MoAlGe (#107); MS-B86bl; ΔHf -0.24 eV atom⁻¹
VPtGe (#11); DFT-PBEsol; lowest Γ-point phonon frequency excluding acoustic modes (imaginary reported as negative) 99.61 cm^-1
LuBiAl₂O₆ (#123); DFT-HSE06; volume 10.1 A^3/atom
Hf₃Pd₂Al₃ (#189), -1% uniaxial deformation along [1-100]; HSE12s; density of states within about 0.2 eV of the Fermi energy 0.459 states/eV per atom; strain energy 0.658 meV per atom; σ (uniaxial, tension positive) -1.100 GPa
MgCoAl₄O₈ (#216); DFT-HSE06; calculated electronic band gap 5.11 eV
TiNiCu₄Al₂ (#47), (010) biaxial strain, ε = +1%; DFT-r2SCAN; longest Cu–neighbour distance in the first coordination sphere 2.802 angstrom
Gd₃Si₂ (#127); PET-OMat-S (machine-learned potential) (remark: without LO-TO splitting); highest Γ-point phonon frequency 327 cm^-1
KCuPS₄ (#82); DFT-PBEsol; ρ_calc 2.526 g/cm^3; mean nearest-neighbour (NN) spacing 2.234 angstrom; unit-cell edge length a 6.798 angstrom; c-axis lattice parameter 7.450 angstrom; average distance from the K site to its 4 nearest neighbors 3.033 angstrom
TiGeO₄ (#65); DFT-r2SCAN; ΔHf -2.55 eV atom⁻¹
C₁₀H₁₀Cl₄N₂Pt (#12); r2SCAN+D3(BJ) (remark: doubtful); directional harmonic mean hole mass ⟨1/mh*⟩⁻¹ 5.084 m0
Zr₄N₄AtI₃ (#2); rev-vdW-DF2; volume 24.6 A^3/atom
SnMgSSe, isolated sheet; vdW-DF-cx (remark: doubtful); E_vac − E_CBM 4.29 eV